compound  space group  case  functional  result
triclinic ordered Ta₀.₇₅Nb₀.₂₅NO  P1  -  GGA-PBEsol  lattice parameter a 4.953 Å; length of lattice vector b 5.023 Å; c-axis length 5.172 Å; density ρ 9.900 g/cm³; avg. NN distance r_NN 2.017 Å
monoclinic Hf₂ZrIr₆Pt₃  C2/m  +1.5% biaxial strain in the (001) plane  r²SCAN  lattice parameter a 9.790 Å; length of lattice vector b 5.724 Å; c-axis length 6.810 Å; density ρ 19.03 g/cm³; avg. NN distance r_NN 2.789 Å; shortest Zr nearest-neighbour distance 2.799 Å
orthorhombic InScCu₂  Immm  -  r²SCAN  lattice parameter a 4.498 Å; length of lattice vector b 4.499 Å; c-axis length 6.362 Å; density ρ 7.400 g/cm³; avg. NN distance r_NN 2.754 Å; average distance from In to its 8 nearest neighbors 2.755 Å
ScAl4P5  I-4  -  GGA-PBEsol  lattice parameter a 8.766 Å; c-axis length 5.576 Å; density ρ 2.385 g/cm³; avg. NN distance r_NN 2.388 Å; average distance from P to its 4 nearest neighbors 2.407 Å